Simulation summary

Task: estimate the AMSET without the carriers' screening of phonons (r²SCAN's bands fitted to HSE06's, with spin-orbit coupling) result for Ba₂HfTe₄ in #55 (temperature: 900, bands: hse06, carriers: electrons, doping: 19).
Answer: μ_e (AMSET, 900 K) 5 cm² V⁻¹ s⁻¹, AMSET-calculated n-type mobility at 900 K along the axis with the second-highest mobility 1 cm² V⁻¹ s⁻¹, POP share of the total electron scattering rate at 900 K (pure crystal) 97 %, Fröhlich scattering rate for electrons in the pristine material at 900 K 636.3 per ps, AMSET-calculated mobility at 900 K for an electron concentration of 10¹⁹ cm⁻³ 5 cm² V⁻¹ s⁻¹ and AMSET n-type conductivity at 900 K for n = 10¹⁹ cm⁻³ 8 S/cm

Task: estimate the Boltzmann equation in r²SCAN result for MgSi₁₁C₁₁ in #156 (temperature: 300).
Answer: mean κ_lat at T = 300 K obtained by solving the phonon Boltzmann equation with r2SCAN force constants 113.56 W/m·K, smallest principal value of the lattice thermal conductivity tensor at 300 K from the Boltzmann transport equation with r²SCAN 53.14 W/m·K, anisotropy factor κ_lat(max)/κ_lat(min) at T = 300 K from the BTE with the r2SCAN meta-GGA 2.71, mean ratio of phonon line width to phonon frequency at 300 K (DFT-BTE, r2SCAN) 0.21 % and coherence fraction κ_C/(κ_P + κ_C) at 300 K from r2SCAN BTE calculations 0.30 %

Task: estimate the G0W0 with spin-orbit coupling result for Cs₂Sc(HPO₃)₂Cl in #164.
Answer: calculated energy gap 8.34 eV

Task: estimate the r²SCAN+rVV10 result for MgNb₂O₄ in #160.
Answer: calculated direct band gap 0.80 eV

Task: estimate the r2SCAN result for ZnBeO₂ in #122 (temperature: 300).
Answer: lattice thermal conductivity along the most conductive direction at 300 K (BTE, r2SCAN) 28.38 W/m·K, isotope-pure κ_ph at T = 300 K, averaged over directions (BTE, r2SCAN) 28.27 W/m·K, four-phonon scattering rate of heat-carrying phonons normalized to their total rate at 300 K (Boltzmann equation, r2SCAN functional) 4.3 %, mean free path above which phonons carry half of the heat at 300 K (Boltzmann transport, r²SCAN) 164.9 nm, lattice thermal conductivity along the a axis at 300 K from the Boltzmann transport equation with r2SCAN 28.38 W/m·K and κ_lat,b (300 K, BTE, r2SCAN) 28.38 W/m·K

Q: What does AMSET (r²SCAN's bands fitted to HSE06's, with spin-orbit coupling) give for CsSbTeO₆ in #74 (temperature: 300, bands: hse06, carriers: electrons, doping: 19)?
A: The S (AMSET, n_e = 10¹⁹ cm⁻³, T = 300 K) is -133 μV/K, the maximum n-type power factor at 300 K (AMSET) is 3.1 μW/(cm K²), the AMSET-calculated best-axis power factor (PF) at 300 K, maximized over electron concentration is 3.2 μW/(cm K²), the best-to-worst-axis S²σ ratio at 300 K from AMSET, at the electron concentration that maximizes the best-axis S²σ is 1.1 and the zT_max (n-type, 300 K, assumed κ_lat) is 0.08.

Q: What does r2SCAN give for Ba₃SiO in #148?
A: The volume per atom is 33.7 Å^3/atom.

Q: What does r2SCAN give for Cu₃TeS₂ in #44?
A: The magnetization M is 0.00 μ_B/atom.

Task: estimate the HSE06 result for Cd₂In₄Sn₂AsP₇ in #8 (temperature: 300).
Answer: maximum directional lattice thermal conductivity κ_lat at T = 300 K (BTE with HSE06 force constants) 26.63 W/m·K, HSE06-BTE average κ_lat at 300 K with no isotope scattering 26.00 W/m·K, four-phonon scattering fraction for heat-carrying phonons at 300 K (BTE, HSE06) 17.9 %, mean free path above which phonons carry half of the heat at 300 K (Boltzmann transport, HSE06) 473.4 nm, phonon thermal conductivity along a at 300 K from the BTE with HSE06 force constants 26.01 W/m·K and κ_L along b at 300 K (BTE, HSE06) 24.27 W/m·K

Task: estimate the r2SCAN result for ScZr₂N₃ in #164 (spin-orbit: if heavy).
Answer: line resistivity at 8 nm linewidth and 300 K (square cross-section, r2SCAN with any spin-orbit coupling correction) 25.5 uOhm cm

Q: What does r²SCAN+rVV10 give for mercuric iodate in #14?
A: The magnetization M is 0.00 μ_B/atom.

Q: What does r2SCAN give for a (010) slab of Cr₄AlB₄ in #71?
A: The surface energy γ is 2.51 J m-2.

Q: What does r2SCAN give for LuBiO3 in R3c?
A: The theoretical density is 9.41 g/cm3, the energy relative to competing phases is 42 meV atom⁻¹ and the cohesion energy is 5.56 eV atom⁻¹.

Q: What does r²SCAN+rVV10 give for a (110) slab of rock-salt gallium telluride?
A: The vacuum work function is 4.65 eV.

Task: estimate the r²SCAN+U result for Cu₃ScIn₂O₆ in #193.
Answer: magnetization M 0.00 μ_B/atom

Task: estimate the PBEsol result for Cu₂ZnAl in #156.
Answer: formation enthalpy -0.08 eV atom⁻¹